{"formula": "CaPdIn₄", "sg": "Cmcm", "xc": "r2SCAN", "line resistivity at 8 nm linewidth and 300 K (square cross-section, r2SCAN with any spin-orbit coupling correction) [micro-ohm cm]": 26.8, "Drude relaxation time at 300 K (r2SCAN, with any spin-orbit correction) [fs]": 11.1, "phonon contribution to the resistivity at 77 K from Ziman's formula with the r2SCAN functional and any spin-orbit coupling (SOC) correction [micro-ohm cm]": 3.34, "ωp (r2SCAN + SOC correction, if any) [eV]": 5.28, "(1/ρ)(dρ/dT) of the phonon-limited resistivity at 300 K in r2SCAN with any SOC correction [% per K]": 0.344, "resistivity anisotropy ρ_max/ρ_min": 1.75}
{"formula": "Sr₃Zn₄", "sg": "Immm", "case": "spin-orbit: if heavy", "xc": "r2SCAN", "line resistivity at 8 nm linewidth and 300 K (square cross-section, r2SCAN with any spin-orbit coupling correction) [micro-ohm cm]": 42.1}
{"formula": "TiP-type zirconium monoarsenide", "xc": "r2SCAN", "line resistivity at 8 nm linewidth and 300 K (square cross-section, r2SCAN with any spin-orbit coupling correction) [micro-ohm cm]": 55.4, "Drude relaxation time at 300 K (r2SCAN, with any spin-orbit correction) [fs]": 15.2, "phonon contribution to the resistivity at 77 K from Ziman's formula with the r2SCAN functional and any spin-orbit coupling (SOC) correction [micro-ohm cm]": 5.29, "ωp (r2SCAN + SOC correction, if any) [eV]": 2.95, "(1/ρ)(dρ/dT) of the phonon-limited resistivity at 300 K in r2SCAN with any SOC correction [% per K]": 0.366, "resistivity anisotropy ρ_max/ρ_min": 1.61}
{"formula": "Ca₂LaSi₄", "sg": "Immm", "xc": "r2SCAN", "line resistivity at 8 nm linewidth and 300 K (square cross-section, r2SCAN with any spin-orbit coupling correction) [micro-ohm cm]": 37.1, "Drude relaxation time at 300 K (r2SCAN, with any spin-orbit correction) [fs]": 10.5, "phonon contribution to the resistivity at 77 K from Ziman's formula with the r2SCAN functional and any spin-orbit coupling (SOC) correction [micro-ohm cm]": 5.20, "r2SCAN plasma frequency [eV]": 3.41, "(1/ρ)(dρ/dT) of the phonon-limited resistivity at 300 K in r2SCAN with any SOC correction [% per K]": 0.379, "ratio of worst-direction to best-direction resistivity in r2SCAN, after any SOC correction": 2.59}